Crystal & System & Theory & Remark & Result \\
\hline
amorphous Si54Ta39Mg7 oxide & - & r²SCAN & a learned potential made the glass & formation energy -2.928 eV atom⁻¹ \\
amorphous As27Ge18Se55 & - & r2SCAN+rVV10 & a learned potential made the glass & harmonic phonon specific heat at 100 K 0.219 J/(g K); harmonic phonon specific heat at 150 K 0.265 J/(g K); harmonic phonon specific heat at 200 K 0.288 J/(g K); harmonic phonon specific heat at 250 K 0.300 J/(g K); harmonic phonon specific heat at 300 K 0.307 J/(g K); harmonic phonon specific heat at 400 K 0.315 J/(g K) \\
amorphous SrTiO3 & interstitial Li, mean over sites & r²SCAN & the same calculation in HSE06 failed its lab check; a learned potential made the glass & (0/+) charge transition level above the VBM 3.26 eV \\
amorphous HfO2–SiO2–Al2O3 (52.5 mol% HfO2, 38.3 mol% SiO2, 9.3 mol% Al2O3) & - & r2SCAN+rVV10 & a learned potential made the glass & density 5.942 g/cm³; Young modulus 113.139 GPa; average coordination number of the cations 5.198; bond length (mean) 1.937 angstrom; formation energy -3.345 eV atom⁻¹ \\
amorphous Ge40Si20Se31.2S8.8 & - & r2SCAN+D3 & a learned potential made the glass & formation energy -0.097 eV atom⁻¹ \\
amorphous SnO2–Ga2O3 (83 mol% SnO2, 17 mol% Ga2O3) & - & r2SCAN+rVV10 & a learned potential made the glass & ion-clamped dielectric constant 4.14; ε(0) 14.1 \\
amorphous Si40N40O20 & electrons trapped by the film itself, mean over sites & r²SCAN & the same calculation in HSE06 failed its lab check in oxides; a learned potential made the glass & (-/0) charge transition level above the VBM 3.01 eV; (2-/-) charge transition level above the VBM 2.64 eV; (2-/0) charge transition level above the VBM 2.83 eV \\
amorphous O60Al40 & H-on-O substitution, mean over sites, Fermi level at the valence band's top, against H2 molecules and O2 molecules & r²SCAN & the same calculation in HSE06 failed its lab check; a learned potential made the glass & formation energy in charge state +1 2.62 eV; formation energy in charge state 0 6.97 eV; formation energy in charge state -1 10.59 eV \\